the insertion of AlH into H3Ge-OH by CCSD(T) (Psi4, jul-cc-pV(D+d)Z) → binding energy (BE) of the intermediate complex 45.68 kJ/mol, barrier to insertion -12.69 kJ/mol, Δ$_r$E -235.09 kJ/mol